{"formula": "CsSeO₂Cl", "sg": "P2₁/m, #11", "xc": "HSE06", "calculated electronic band gap [eV]": 3.23}
{"formula": "Sn₃TeSe₈", "sg": "R-3m, #166", "case": "Sn-119 Moessbauer spectrometry", "xc": "r2SCAN+rVV10", "δ_IS (Sn, rel. to CaSnO₃ or SnO₂) [mm/s]": 1.37, "quadrupole splitting ΔE_Q of Sn [mm/s]": 0.03, "V_zz at the Sn nucleus [×10²¹ V/m²]": -0.29}